Task: estimate the transition-state theory on optB88-vdW//r2SCAN+rVV10 result for the reaction O-[C6H11]* + HfCl4 → O-HfCl3* + [C6H11]Cl at a full inhibitor layer of 3-hexyne (bound by hexyne + H* → C6H11*; 2.5 per nm²), less one molecule per cell, on amorphous HfO2 with 6.7 OH/nm² (1.19 nm² supercell, gas pressure 10 Pa) (remark: not checked against measurements; one patch of a glass that a learned potential made; with estimated vibrations).
Answer: lg(r_net / s⁻¹) per site, competing pathways excluded, T = 150 °C -6.6, lg(r_net / s⁻¹) per site, competing pathways excluded, T = 250 °C -2.9 and lg(r_net / s⁻¹) per site, competing pathways excluded, T = 350 °C -0.4

Task: estimate the harmonic transition-state theory on optB88-vdW//rev-vdW-DF2 result for the surface dissociation step AlI2* + * → AlI* + I* on Al/Co-terminated CoAl(110) (remark: the same calculation in rev-vdW-DF2 missed its lab check on barriers; a bond is so stretched that an adsorbate may be little more than its pieces).
Answer: log10 of the forward rate constant in s⁻¹ at 200 °C 11.1, log10 of the forward rate constant in s⁻¹ at 300 °C 11.4 and log10 of the forward rate constant in s⁻¹ at 400 °C 11.6

Q: What does ωB97M-V//ωB97X-D3(BJ) give for the gas-phase ion-pair formation e⁻ + CuCp(py) → Cu(py)⁺ + Cp⁻ + e⁻ (py: pyridine) (remark: not checked against measurements)?
A: The thermochemical threshold at 0 K is 6.86 eV.

Q: What does r²SCAN give for a Zn atom (bonded to 4 O at 1.88 to 2.17 Å) in amorphous phase of In-Ga-Zn-O with 1:2:1 cation stoichiometry (quenched structure 1, no defects) (remark: such values missed their lab check; a learned potential made the glass)?
A: The electric quadrupole interaction constant C_Q(⁶⁷Zn) is 24.9 MHz and the EFG asymmetry parameter η is 0.81.

Q: What does LAK on r2SCAN+rVV10 geometries give for V-doped 2H-MoS2 (P63/mmc) with 4.17% of Mo sites substituted (7.7×10²⁰ cm⁻³) (neutral dopants periodically arranged in the layered bulk, cell fixed to the undoped r2SCAN+rVV10 one, spin-orbit interaction omitted) (remark: not checked against measurements)?
A: The energy difference between the valence band edge and the Fermi level (Ev − EF) is 0.353 eV and the depth of EF below the CB edge is 1.380 eV.

Q: What does optB86b-vdW on r2SCAN geometries give for vacancy-assisted Mo migration in tantalum monocarbide in Fm-3m (on the Ta sublattice, in a pair with one Ta vacancy) (remark: not checked against measurements; a lower path may be missing; activation energies built on it missed their lab check)?
A: The barrier to long-range 3D migration is 5.10 eV and the highest saddle-point energy for solute jumps, relative to the most stable solute–vacancy pair is 4.68 eV.

Q: What does rev-vdW-DF2 give for atomic S on the Cu(110) surface (1.8 S atoms/nm², most stable site)?
A: The maximum host-atom displacement Δr_max is 0.15 Å and the host strain energy E_strain is 0.14 eV.

Task: estimate the r2SCAN+rVV10 result for the reaction O-H* + WF6 → O-WF5* + HF (first ligand exchange) on Ge(100)-(2×1), with one OH and one H on each dimer, and every OH on the same side of the row (1.28 nm² cell) (remark: this method missed its lab check on barriers).
Answer: energy barrier measured from the adsorbed state 0.80 eV, energy of the transition state above the separated reactants -0.12 eV, reverse barrier from the adsorbed products 1.18 eV and max(Ej − Ei) over all states i and later states j of the reaction path, including the desorbed state 0.80 eV